Calculated properties

* Si, V_Si–In_Si complex, paramagnetic S = 1/2 center, net charge 0, roughly C2h geometry: HSE06 (remark: sensitive to the k-mesh) net spin on all the In atoms -0.01 electrons, net spin on all the Si atoms 1.01 electrons